r2SCAN+SOC gives ZnPd3Sr2Si4 [C222] an electronic density of states near the Fermi level (within about 0.4 eV) of 0.384 states/eV per atom.

DFT-r2SCAN predicts that Ge substituting for Si (site 1 of 3) in Ca2Pt3ZnSi4 [C222] (1 in 12) has an electronic density of states near the Fermi level (within about 0.4 eV) of 0.367 states/eV per atom.

HISS gives Zr substituting for W (12-fold site) in W [Pm-3n] (1 in 32) an electronic density of states near the Fermi level (within about 0.4 eV) of 0.342 states/eV per atom.

DFT-PBEsol predicts that Nb_Zr in Ir5ZrP [P4/mmm] (on 1 of 4 sublattice sites) has an electronic density of states near the Fermi level (within about 0.4 eV) of 0.549 states/eV per atom.

DFT-r2SCAN predicts that Be substituting for Si in Fe3Si [Fm-3m] (1 in 8) has an electronic density of states near the Fermi level (within about 0.4 eV) of 0.748 states/eV per atom, an electron spin polarization in an energy window around EF of -44.04 % and a largest atomic spin magnetic moment of 2.656 μB.

DFT-HSE06 gives B_C in Y6C2PS3 [C2/m] (on 1 of 6 sublattice sites) an electronic density of states near the Fermi level (within about 0.4 eV) of 0.124 states/eV per atom.

DFT-r2SCAN gives W3V2N5 [Cm] an electronic density of states near the Fermi level (within about 0.4 eV) of 0.508 states/eV per atom.

DFT-PBEsol gives neutral V_Pd in SnPd2Ca [P63/mmc] (periodic cell with 32 atoms) an electronic density of states near the Fermi level (within about 0.4 eV) of 0.512 states/eV per atom.

DFT-PBEsol predicts that neutral V_Fe in Pd3PtFe12 [Im-3m] (periodic cell with 32 atoms) has an electronic density of states near the Fermi level (within about 0.4 eV) of 1.152 states/eV per atom, an electron spin polarization in an energy window around EF of -45.06 %, a cell spin magnetic moment of 64.71 μB and a largest atomic spin magnetic moment of 2.772 μB.

DFT-r2SCAN predicts that neutral V_Mo (site 2 of 2) in Al9Mo3Ti4 [P4/mmm] (periodic cell with 32 atoms) has an electronic density of states near the Fermi level (within about 0.4 eV) of 0.611 states/eV per atom.

HISS predicts that GaAlSr2Ba4O2 [I4/mmm] has an electronic density of states near the Fermi level (within about 0.4 eV) of 0.490 states/eV per atom, a G_Hill of 23.70 GPa, an aggregate Young's modulus Y (VRH) of 58.64 GPa, an ω_max(Γ) of the simulation cell of 368.6 cm-1, a Poisson's ratio (Hill) of 0.237 and a speed of sound (longitudinal, polycrystalline) of 3.863 km s⁻¹.

DFT-r2SCAN predicts that MoW2TaAs6 [Cm] has an electronic density of states near the Fermi level (within about 0.4 eV) of 0.388 states/eV per atom.